First-principles data

RPBE run on N at the Σ17 (530)[001] symmetric tilt grain boundary in bcc Mo, one solute atom per 0.87 nm² (remark: only its sign in r2SCAN was checked against measurements) finished: ΔW_sep per solute atom (Rice-Wang), solute at the most stable site of either fracture surface, negative for embrittlement = -0.82 eV
r²SCAN+rVV10 run on beta-Si3N4 (0001) with 6.0 OH and 6.0 NH groups per nm², tetraisopropoxohafnium adsorbed, A = 1.50 nm² per cell (remark: the slab has a lower form) finished: supercell dipole moment change due to adsorption, positive when the positive end points to the vacuum = 0.83 e Å, zero-point correction to the adsorption energy, ΔE_ZPE = 0.06 eV, adsorption entropy ΔS_ads at 250 °C and 1 bar, harmonic approximation = -264 J/(mol K)
r²SCAN ΔSCF on r²SCAN+rVV10 geometries run on W(110) (clean surface), Cl atom (bonded to 3 W of the surface; one of 3 alike) of reacted Si2Cl6 (split into ClSi (on W), Cl2Si (on W) and 3 × Cl (on W)), at a coverage of 0.88/nm² (remark: its lab check passed, but had no case like this; other products may be lower) finished: Cl 2p3/2 BE (vs. EF, one-point calibration to experiment) = 199.60 eV
RPBE run on regular Si-N bond near the interface of Si3N4 on the polar faces of GaN, 1.1 Å into the amorphous Si3N4 from interface 2, the N face, (000-1), of GaN against Si3N4, total charge 0, reaction: Si-N + H2O → Si-OH + H-N (remark: one path at one site in one model; the bonds that change differ from those named; an end point may not be fully relaxed; may include a change elsewhere in the stack; the path dips below its end; not checked against measurements) finished: reaction energy ΔEr (EFS − EIS) = 0.37 eV
PBEsol on r²SCAN geometries run on TiTaN2 (I41/amd), interstitial Co, an ordered alloy (remark: not checked against measurements) finished: solution energy of Co relative to bulk Co = 5.58 eV
HSE06 run on alpha-alumina (R-3c), Mg at the Al position, most stable geometry for each charge state (remark: not checked against measurements) finished: relaxation volume of the defect with charge +1, electron chemical potential at the VBM = 7.1 Å3, Ω_rel for q = +1 with EF at the conduction-band minimum = 15.3 Å3
transition-state theory on r²SCAN+rVV10 run on m-ZrO2(-111) fluorinated to 18.0 F per nm², ligand transfer F* + GaCl3 → Cl* + GaFCl2, which hands Cl to a top Zr atom (originally bonded to 5 F and 3 O), surface area of 1.33 nm² per cell (remark: this method missed its lab check on barriers; a higher saddle may lie on the way; a lower path may exist; other bonds change too; the barrier may be largely the molecule's release from another site; the products lie above the transition state; the starting site has a lower form; the surface is metastable, as it has a lower form) finished: log10 of the pseudo-first-order rate constant in s⁻¹ per free site, from the gas at 1 Torr and 150 °C = 3.3, log10 of the pseudo-first-order rate constant in s⁻¹ per free site, from the gas at 1 Torr and 250 °C = 2.8, log10 of the pseudo-first-order rate constant in s⁻¹ per free site, from the gas at 1 Torr and 350 °C = 2.4, base-10 logarithm of the forward rate constant in s⁻¹ at 150 °C, with the adsorbed state as the initial state = 4.3, base-10 logarithm of the forward rate constant in s⁻¹ at 250 °C, with the adsorbed state as the initial state = 5.8, base-10 logarithm of the forward rate constant in s⁻¹ at 350 °C, with the adsorbed state as the initial state = 6.9
r²SCAN run on monoclinic HZO (Pc), interstitial N, polar orthorhombic phase, Hf and Zr in alternate (001) planes, charge -3, on the O site with 2 Zr at 2.04 to 2.16 Å and 1 Hf at 2.13 Å, atom: N with 2 Hf at 2.07 to 2.14 Å, 2 Zr at 2.10 to 2.24 Å and 4 O at 2.32 to 2.53 Å, part of the defect (remark: metastable, as the same atoms form a lower defect) finished: QTAIM atomic charge of N in the ground state = -1.60 e
r²SCAN+rVV10 run on 6-cation-layer free-standing (0001) slab of hexagonal wurtzite GaN (P63mc), adsorption of NH2⁻ at the positive polar face and H⁺ at the opposite face, each at an areal density of 3 per 35 Å², 2×2 cell (remark: not checked against measurements) finished: effective coordination number (ECN) in cation layer 1, counting from the positively polarised face = 3.9, effective coordination number (ECN) in cation layer 2, counting from the positively polarised face = 4.0, effective coordination number (ECN) in cation layer 3, counting from the positively polarised face = 4.0, effective coordination number (ECN) in cation layer 4, counting from the positively polarised face = 4.0, effective coordination number (ECN) in cation layer 5, counting from the positively polarised face = 4.0, effective coordination number (ECN) in cation layer 6, counting from the positively polarised face = 4.0
B2GP-PLYP-D3(BJ)//ωB97X-D3(BJ) run on the gas-phase ion-pair formation e⁻ + HNC → CN⁻ + H⁺ + e⁻, parent molecule: hydrogen isocyanide (remark: not checked against measurements) finished: thermochemical reaction threshold ΔE(0 K) = 14.43 eV
HSE06-D3(BJ)//r²SCAN+rVV10 run on Si(100)-(2×1):OH,H (one pair per dimer, OH confined to one side of the dimer row), inhibitor layer of (dimethylamino)trimethylsilane (bound by SiMe3(NMe2) + H* → SiC3H9* + C2H7N), A = 1.18 nm² per cell (remark: r2SCAN+rVV10 missed its lab check on layers' densities and losses) finished: differential adsorption reaction energy per molecule, 0 → 0.8 molecules/nm² (negative = exothermic) = -1.03 eV, differential adsorption reaction energy per molecule, 0.8 → 1.7 molecules/nm² (negative = exothermic) = -1.10 eV, differential adsorption reaction energy per molecule, 1.7 → 2.5 molecules/nm² (negative = exothermic) = -0.87 eV, differential adsorption reaction energy per molecule, 2.5 → 3.4 molecules/nm² (negative = exothermic) = -0.97 eV
PBEsol (partly with r²SCAN force constants) + T-matrix and Boltzmann transport run on zinc-blende GeSi, interstitial Ni, BTE-RTA at 300 K, ordered configuration, neutral defect density 1 × 10^20 cm^-3 (remark: the same calculation in r2SCAN missed its lab check; the real, disordered material conducts heat much less well; rough, as an atom is too loosely held to be harmonic) finished: phonon frequency at 50% cumulative lattice thermal conductivity = 1.3 THz, MFP at the 50% point of the phonon thermal conductivity accumulation function = 910 nm
r²SCAN+rVV10 run on a-SiO2 (4.1 OH/nm²), band of the Si-O stretch of O bonded to Hf and Si (mixed with the Si-O stretch of OH bonded to Si; motion of the slab's own bonds; the higher in wavenumber of 2 such; one mode per cell) at the reacting site after the step O-H* + O-Hf(C5H5)(NMe2)2* → (O)2Hf(C5H5)(NMe2)* + HNMe2 (earlier: HfCp(NMe2)3 binds at O-H and loses NMe2 as HNMe2), in-plane cell area of 1.5 nm² (remark: such values missed their lab check in r2SCAN+rVV10; one small patch, and a learned potential made the glass; the product may have lower forms) finished: band position (harmonic approximation) = 1020 cm-1, harmonic wavenumber after deuteration (H → D) = 1019 cm-1
PBE0-D3(BJ) run on the gas-phase reaction Ti(SiH3)Cl3 → Ti(SiH3)Cl2 + Cl finished: reactant Ti-Cl distance to the leaving group = 2.169 Å, Σ(Wiberg-Mayer bond orders) to the leaving ligand = 1.04, reciprocal of the compliance constant of the bond that breaks = 259 N/m, Bader fragment charge of the leaving ligand before dissociation = -0.56 e, De (frozen fragment geometries) = 439 kJ/mol
LAK on r²SCAN geometries run on amorphous 1:3:2 indium-gallium-zinc oxide, Zn atom (bonded to 4 O at 1.92 to 2.04 Å), defect-free, melt-quenched sample 7 (remark: such values missed their lab check; a learned potential made the glass) finished: zinc-67 quadrupolar coupling C_Q = 18.9 MHz
r²SCAN run on an O vacancy in amorphous InGaZnO4 (cooled at 3 K/ps), mean over O sites bonded to 2 Ga + 1 Zn (remark: a learned potential made the glass; not checked against measurements) finished: energy referenced to the average over O sites, charge +2 = 0.16 eV
ωB97M-V/SMD//B3LYP-D4 run on aqueous cleavage of the Ge-Si bond of GeH-Si at a corner of a ten-atom cage cut from silicon and capped with H, as on a (111) face, with Si elsewhere (a cluster model of SiGe) by F⁻, with 3 extra water molecules treated explicitly, 1 mol L⁻¹ etchant, direct pathway involving no adduct (remark: this method missed its lab check) finished: Gibbs free energy of the reactant complex relative to the separated reactants at 25 °C = 31.9 kJ/mol, Gibbs energy of the first transition state relative to the separated reactants (Ge-F forms, Ge-O forms and Ge-Si breaks, 25 °C) = 163.3 kJ/mol, relative free energy of the post-cleavage intermediate carrying a new group on its center (25 °C, sum of isolated reactants set to zero) = 153.1 kJ/mol, ΔG(separated reactants → TS2) at 25 °C (H transfer) = 169.2 kJ/mol, ΔGPC relative to isolated reactants (T = 25 °C) = 67.4 kJ/mol
r²SCAN run on In2O3 in the amorphous phase, O atom (bonded to 3 In; to 4 In without the defect; 2.72 Å from the defect) at interstitial H (charge -1; as a hydroxyl; nearest metals In at 2.6 Å, In at 2.7 Å, In at 2.7 Å, In at 2.8 Å and In at 2.9 Å) (remark: such values missed their lab check; a learned potential made the glass; it may ionize in a larger cell; metals trap two of the electrons, and in HSE06 such forms are almost never as stable as charge +1) finished: ¹⁷O C_Q = 3.81 MHz, EFG asymmetry parameter η = 0.76
DD-RSH-CAM run on ferroelectric lithium niobate (R3c), Mo at the Nb position (remark: a charge may not be stable) finished: PL band width W(300 K) for hole capture by the 0 state = 0.79 eV
RPBE on rescaled rev-vdW-DF2 geometries run on single Ni dopant replacing a host atom 0.7 Å under the Ru(10-10) surface (remark: the same calculation in rev-vdW-DF2 missed its lab check on pure metals) finished: formation energy of substitutional Ni with respect to elemental solid Ru and ferromagnetic bulk Ni = 0.02 eV, seg. energy (ref. like site at depth 4.6 Å, negative favors this site) = -0.26 eV
DD-r²SCAN run on fluorite calcium fluoride, O–vacancy complex (O(F)–v(Ca)), most stable geometry for each charge state (remark: the supercell may bias an open shell's anisotropy; not checked against measurements) finished: (dE_f/dε_∥)_min over orientations, (001) biaxial strain, tension positive, q = -2, EF = E_VBM = -165 meV/%, maximum dE_f/dε over defect orientations for biaxial tensile strain in the (001) plane, q = -2, EF at the VBM = -165 meV/%, strain derivative of the defect formation energy for uniaxial stress along [110] (tensile strain positive), charge state -2, EF at the VBM, minimum over defect orientations = -47 meV/%, maximum strain derivative of the defect formation energy over orientations, uniaxial tension along [110], charge state -2, Fermi level at the VBM = -45 meV/%
r²SCAN+rVV10 run on Ag(100) substrate with a pseudomorphic Ru coating (remark: this method missed its lab check on wetting) finished: energy per atom to add ML 1, referenced to strain-free bulk metal (negative if wetting) = 2.02 eV, ΔEf (ML 2) per atom vs. unstrained bulk metal = -0.24 eV, ΔEf (ML 3) per atom vs. unstrained bulk metal = 0.84 eV, change in surface energy on adding the first monolayer, relative to the bulk metal = 3.90 J m⁻², average energy per atom to desorb the whole first monolayer as free atoms = 4.65 eV, energy per atom for the first ML to go subsurface, under the outermost substrate layer = -0.55 eV
r²SCAN run on amorphous In-Ga-Zn oxide (In:Ga:Zn = 2:1:2), O atom (bonded to 1 In, 1 Ga and 1 Zn; 1.77 Å from the defect) at interstitial H (charge +1; as a hydroxyl; nearest metals Zn at 2.4 Å, In at 2.5 Å, Ga at 2.5 Å, Ga at 2.5 Å and Zn at 2.6 Å) (remark: such values missed their lab check; a learned potential made the glass; the sign means little, as η is near 1) finished: ¹⁷O C_Q = -1.91 MHz, EFG asymmetry parameter η = 0.94
PBE0-D3(BJ)//ωB97X-D3(BJ) run on the gas-phase dissociative electron attachment e⁻ + dmbd → CH3C(CH2)C(CH2)2 + H⁻, parent molecule: 2,3-dimethyl-1,3-butadiene (remark: not checked against measurements) finished: thermochemical reaction threshold ΔE(0 K) = 3.10 eV
ωB97M-V/SMD//B3LYP-D4 with no outer waters run on reaction [Zn(H2O)6]²⁺ + C3H4N2 ⇌ [Zn(C3H4N2)(H2O)5]²⁺ + H2O in aqueous solution, ligand, in any protonation state: imidazole (remark: this method missed its lab check; the method's mean absolute error on like measurements is 8.1 log units) finished: log10 of the association constant at 25 °C = 2.8, ΔrG° at 25 °C = -16.1 kJ/mol
ωB97M-V/SMD//B3LYP-D4 with no outer waters run on aqueous conversion of [NbOF(OH)3(H2O)]⁻ (distorted octahedral, singlet) to [NbOF(OH)3]⁻ (trigonal bipyramidal, singlet), atom balance closed with H2O(liq) (remark: not checked against measurements) finished: standard free energy change ΔG° at 25 °C = 1.0 kJ/mol
rev-vdW-DF2 run on cyclo[CH(SiI3)CHCHCHCH] adsorbed on Si-terminated tetragonal MoSi2(112) finished: d_min(C–Si), adsorbate C to surface Si = 2.00 Å, maximum I–Si bond distance in the adsorbate = 2.49 Å, Si-C bond length of the adsorbed species = 1.89 Å, length of the longest C-C bond within the adsorbed species = 1.56 Å
LAK on r²SCAN geometries run on amorphous 5:1:3 indium-gallium-zinc oxide, In atom (bonded to 7 O; to 6 O without the defect; 3.54 Å from the defect) at an O vacancy (charge +2; the missing O was bonded to 2 In and 1 Zn; nearest metals Zn at 2.0 Å, In at 2.4 Å, In at 2.5 Å, In at 3.4 Å and In at 3.5 Å) (remark: such values missed their lab check, which had only other elements; a learned potential made the glass) finished: nuclear quadrupole interaction constant C_Q(¹¹⁵In) = 144 MHz
r²SCAN+rVV10 run on one Cu atom on free-standing monolayer 1H-WS2 with two S vacancies, one in each face and as close as they can be (remark: this method missed its lab check) finished: Eb at the lowest-energy site, relative to the free atom (positive = bound) = 2.93 eV, ETS (through-sheet penetration, free atom = 0) = 0.50 eV, adsorption energy at the most stable site relative to bulk Cu, negative if more stable than the bulk = 1.21 eV, energy of the penetration transition state referenced to bulk Cu = 4.64 eV, energy at the most stable site relative to an adatom on the pristine sheet = -1.48 eV, energy at the through-sheet saddle point with respect to an adatom on the defect-free sheet = 1.95 eV
r²SCAN + Boltzmann transport run on C54 TiSi2(001) with one adsorbed F atom per cell, 157 Å² surface cell, with a the shortest axis and c the longest (remark: this method missed its lab check on pure metals; the bare face reconstructs in this cell) finished: diffuse scattering fraction 1 - p (0 for specular scattering) = 0.466, excess resistivity × film thickness per surface, thick-film limit, mean over current directions = 7.65 μΩ cm nm, one surface's contribution to (ρ − ρ0)d in a thick film with current along [100] = 7.61 μΩ cm nm, one surface's contribution to (ρ − ρ0)d in a thick film with current along [010] = 7.70 μΩ cm nm, diffuse-scattering cross-section of a single defect = 31.9 Å², defect contribution to resistivity times film thickness, relative to the clean surface and normalized to 1 defect/nm² = 5.25 μΩ cm nm
RPBE ΔSCF on r²SCAN+rVV10 geometries run on 0.25 ML O(fcc)/Ir(111)-(2×2), Cl atom (bonded to Zr; one of 2 alike) of intact adsorbed ZrCl4, at a coverage of 0.98/nm² (remark: not checked against measurements) finished: Cl 2p3/2 core-level shift (CLS) from Cl bound to Zr in gas-phase ZrCl4 after conversion to the vacuum scale by adding the adsorbate-free surface's work function = -2.48 eV
r²SCAN+rVV10 run on isolated Cr atom on defective free-standing ML 1T-SnS2 (one V_S, upper S sublayer), adatom site after deposition from below finished: QB(Cr) = 1.16 e, μ_Cr (Hirshfeld) = 3.49 Bohr magnetons, total magnetisation = 4 Bohr magnetons, d_min(Cr–S) = 2.30 Å, d_min(Cr–Sn) = 2.77 Å